DFT results

With DFT (r2SCAN), we obtain for orthorhombic Sr<sub>2</sub>Au<sub>2</sub>Sn (Immm, No. 71) a L* (CIELAB colour) of 82, an a* coordinate in CIELAB color space of 1, a CIELAB yellow-blue coordinate b* of 6 and a C* (CIELAB color) of 6.
With DFT (r2SCAN), we obtain for hexagonal BaYZn<sub>2</sub>Ge<sub>2</sub> (P6<sub>3</sub>/mmc, No. 194) a L* (CIELAB colour) of 73, an a* coordinate in CIELAB color space of 3, a CIELAB yellow-blue coordinate b* of 9 and a C* (CIELAB color) of 9.
Calculations on tetragonal MgAg<sub>2</sub>Bi (P4/mmm, No. 123) with DFT (r2SCAN) yield a L* (CIELAB colour) of 87, an a* coordinate in CIELAB color space of 1, a CIELAB yellow-blue coordinate b* of 0.00 and a C* (CIELAB color) of 1.
Calculations on cubic Pt<sub>2</sub>B (Fm-3m, No. 225) with DFT (r2SCAN) yield a L* (CIELAB colour) of 79, an a* coordinate in CIELAB color space of 0.00, a CIELAB yellow-blue coordinate b* of -2 and a C* (CIELAB color) of 2.